First-principles data

We ran HSE06-D3(BJ)//r²SCAN+rVV10 on the reaction Ru(PhEt)(Et-chd·H)* + H2 → RuH(PhEt)(Et-chd·H)* + H* (with that H on an atom that held the fragment) on Cu2O(100) with 5.6 bridging OH per nm² (a model of copper's native oxide), carrying the product of O-H* + Ru(PhEt)(Et-chd) → O-Ru(PhEt)(Et-chd·H)* (surface cell area 1.43 nm²) (remark: not checked against measurements; a product has no bond to the surface, and might desorb; other bonds change too) and found that its ΔE, separated reactants → adsorbed products is -1.30 eV. We ran optB88-vdW//rev-vdW-DF2 on the reaction SiClF2* → SiF2* + Cl* on Si-terminated PtSi(011) (axes b < a < c) (remark: not checked against measurements) and found that its reaction energy with each species adsorbed separately is -0.25 eV.